Computed values

- a-HfO₂ (6.7 OH/nm²), reaction O-H* + ZrCl4 → O-ZrCl3* + HCl, 1.19 nm² cell: ωB97M-V//r2SCAN+rVV10 (remark: r2SCAN+rVV10 missed its lab check on barriers; includes a surface proton's move; one patch of a glass that a learned potential made) activation barrier from the adsorbed state 1.19 eV
- the gas-phase dissociative ionization e⁻ + CHF2OCH3 → CHF2OCH2 + H⁺ + 2 e⁻, parent molecule: difluoromethyl methyl ether: CCSD(T)//ωB97X-D3(BJ) thermochemical threshold at 0 K 17.85 eV